First-principles data

We ran DFT-HSE06 on an In-for-Ga substitution paired with a Mg-for-Ga substitution in alpha-GaN (charge 0, spin 1/2, about C1 symmetry, nucleus: Ga with 4 N at 1.92 to 1.95 Å, 5.05 Å from the atom with the most spin) (remark: may not be the lowest state of this charge; the cell is far too small for this state; sensitive to the k-mesh; the isotropic part lacks core polarization) and found that its isotropic ⁶⁹Ga hyperfine coupling a is -34.2 MHz and its axial ⁶⁹Ga hyperfine coupling b (A∥ = a + 2b) is 1.58 MHz.

We ran r²SCAN on HSE06 geometries on Be on Ga's site next to a vacancy of Ga in beta-Ga2O3 (C2/m) (charge -1, spin 1/2, on the Ga site with 4 O at a mean 1.84 Å and the Ga site with 6 O at a mean 2.00 Å, about C1 symmetry, nucleus: Ga with 6 O at 1.89 to 2.20 Å, 2.2 Å from the atom with the most spin) (remark: this charge is never the stable one; the ground state is unsure; the isotropic part lacks core polarization; in a test radical the isotropic part was over 25% off the all-electron value) and found that its isotropic ⁶⁹Ga hyperfine coupling a is -22.2 MHz and its axial ⁶⁹Ga hyperfine coupling b (A∥ = a + 2b) is 1.12 MHz.